Simulation summary

When C32H28N2S4 (space group P-1, no. 2) is calculated with r2SCAN+rVV10, the mean net atomic charge of C from Bader analysis is 0.02 e, the mean net atomic charge of H from Bader analysis is 0.06 e, the mean net atomic charge of N from Bader analysis is -1.29 e and the mean net atomic charge of S from Bader analysis is 0.07 e. We ran DFT-r2SCAN on Y3Ga5SiO14 (space group P3, no. 143) and found that its mean net atomic charge of Y from Bader analysis is 2.30 e, its mean net atomic charge of Ga from Bader analysis is 1.96 e, its mean net atomic charge of Si from Bader analysis is 3.30 e and its mean net atomic charge of O from Bader analysis is -1.43 e. When Cu3Ag7 (space group Cm, no. 8) is calculated with DFT-r2SCAN, the mean net atomic charge of Cu from Bader analysis is 0.07 e and the mean net atomic charge of Ag from Bader analysis is -0.03 e. When Ti8Mo2Rh (space group C2/m, no. 12) is calculated with DFT-r2SCAN, the mean net atomic charge of Ti from Bader analysis is 0.77 e, the mean net atomic charge of Mo from Bader analysis is -1.73 e and the mean net atomic charge of Rh from Bader analysis is -2.71 e. When MoPd6Cu (space group P4/mmm, no. 123) is calculated with DFT-r2SCAN, the mean net atomic charge of Mo from Bader analysis is 1.11 e, the mean net atomic charge of Pd from Bader analysis is -0.22 e and the mean net atomic charge of Cu from Bader analysis is 0.24 e. We ran DFT-r2SCAN on BaPbPdF6 (space group Aea2, no. 41) and found that its mean net atomic charge of Ba from Bader analysis is 1.73 e, its mean net atomic charge of Pb from Bader analysis is 1.64 e, its mean net atomic charge of Pd from Bader analysis is 1.14 e and its mean net atomic charge of F from Bader analysis is -0.75 e. When Cs2CeCu3F12 (space group R-3m, no. 166) is calculated with r2SCAN+U, the mean net atomic charge of Cs from Bader analysis is 0.95 e, the mean net atomic charge of Ce from Bader analysis is 2.61 e, the mean net atomic charge of Cu from Bader analysis is 1.46 e and the mean net atomic charge of F from Bader analysis is -0.74 e. When Eu2SnS4 (space group Pbam, no. 55) is calculated with r2SCAN+rVV10, the mean net atomic charge of Eu from Bader analysis is 1.58 e, the mean net atomic charge of Sn from Bader analysis is 1.53 e and the mean net atomic charge of S from Bader analysis is -1.17 e. When Ba2MnUO6 (space group Fm-3m, no. 225) is calculated with r2SCAN+U, the mean net atomic charge of Ba from Bader analysis is 1.60 e, the mean net atomic charge of Mn from Bader analysis is 1.58 e, the mean net atomic charge of U from Bader analysis is 2.89 e and the mean net atomic charge of O from Bader analysis is -1.28 e. When CuMnFeS4 (space group P4_122, no. 91) is calculated with DFT-r2SCAN, the mean net atomic charge of Cu from Bader analysis is 0.63 e, the mean net atomic charge of Mn from Bader analysis is 1.34 e, the mean net atomic charge of Fe from Bader analysis is 1.30 e and the mean net atomic charge of S from Bader analysis is -0.82 e. We ran r2SCAN+rVV10 on Fr2NaScCl6 (space group Fm-3m, no. 225) and found that its mean net atomic charge of Fr from Bader analysis is 0.89 e, its mean net atomic charge of Na from Bader analysis is 0.89 e, its mean net atomic charge of Sc from Bader analysis is 2.02 e and its mean net atomic charge of Cl from Bader analysis is -0.78 e. We ran r2SCAN+U on Mn5O8 (space group C2/m) and found that its mean net atomic charge of Mn from Bader analysis is 1.84 e and its mean net atomic charge of O from Bader analysis is -1.15 e. We ran DFT-r2SCAN on Nb2Mo (space group I4/mmm, no. 139) and found that its mean net atomic charge of Nb from Bader analysis is 0.31 e and its mean net atomic charge of Mo from Bader analysis is -0.63 e. We ran r2SCAN+U on Ra4AcMn3O12 (space group R-3m, no. 166) and found that its mean net atomic charge of Ra from Bader analysis is 1.64 e, its mean net atomic charge of Mn from Bader analysis is 1.97 e, its mean net atomic charge of Ac from Bader analysis is 2.24 e and its mean net atomic charge of O from Bader analysis is -1.23 e. We ran DFT-r2SCAN on Ca2VO3(AsO4) (space group Cm, no. 8) and found that its mean net atomic charge of Ca from Bader analysis is 1.65 e, its mean net atomic charge of V from Bader analysis is 2.30 e, its mean net atomic charge of As from Bader analysis is 2.87 e and its mean net atomic charge of O from Bader analysis is -1.21 e. When Rh2AgGa2 (space group P4/mbm) is calculated with DFT-r2SCAN, the mean net atomic charge of Rh from Bader analysis is -0.57 e, the mean net atomic charge of Ag from Bader analysis is 0.07 e and the mean net atomic charge of Ga from Bader analysis is 0.54 e. We ran DFT-r2SCAN on NbWIr6 (space group P4/mmm, no. 123) and found that its mean net atomic charge of Nb from Bader analysis is 1.66 e, its mean net atomic charge of W from Bader analysis is 1.36 e and its mean net atomic charge of Ir from Bader analysis is -0.50 e. We ran DFT-r2SCAN on Sr6FeN5 (space group P6_3/mcm, no. 193) and found that its mean net atomic charge of Sr from Bader analysis is 1.40 e, its mean net atomic charge of Fe from Bader analysis is 0.79 e and its mean net atomic charge of N from Bader analysis is -1.84 e. When K3Y3ZrTe8 (space group R-3m, no. 166) is calculated with r2SCAN+rVV10, the mean net atomic charge of K from Bader analysis is 0.80 e, the mean net atomic charge of Y from Bader analysis is 1.87 e, the mean net atomic charge of Zr from Bader analysis is 1.88 e and the mean net atomic charge of Te from Bader analysis is -1.24 e. When MgCu8In3 (space group P3m1) is calculated with DFT-r2SCAN, the mean net atomic charge of Mg from Bader analysis is 1.61 e, the mean net atomic charge of Cu from Bader analysis is -0.30 e and the mean net atomic charge of In from Bader analysis is 0.27 e. When BaCuBi (space group P6_3/mmc, no. 194) is calculated with r2SCAN+rVV10, the mean net atomic charge of Ba from Bader analysis is 1.29 e, the mean net atomic charge of Cu from Bader analysis is -0.25 e and the mean net atomic charge of Bi from Bader analysis is -1.04 e. We ran r2SCAN+rVV10 on C2H8CdN4O8Re2S2 (space group P2_1/c, no. 14) and found that its mean net atomic charge of Cd from Bader analysis is 1.25 e, its mean net atomic charge of Re from Bader analysis is 2.92 e, its mean net atomic charge of C from Bader analysis is 1.09 e, its mean net atomic charge of O from Bader analysis is -0.95 e, its mean net atomic charge of N from Bader analysis is -1.30 e and its mean net atomic charge of H from Bader analysis is 0.49 e. When Na6PbI8 (space group Fm-3m, no. 225) is calculated with r2SCAN+rVV10, the mean net atomic charge of Na from Bader analysis is 0.87 e, the mean net atomic charge of Pb from Bader analysis is 0.99 e and the mean net atomic charge of I from Bader analysis is -0.77 e. We ran r2SCAN+rVV10 on Ba3Y3ScTe8 (space group R-3m, no. 166) and found that its mean net atomic charge of Ba from Bader analysis is 1.31 e, its mean net atomic charge of Y from Bader analysis is 1.80 e, its mean net atomic charge of Sc from Bader analysis is 1.69 e and its mean net atomic charge of Te from Bader analysis is -1.38 e.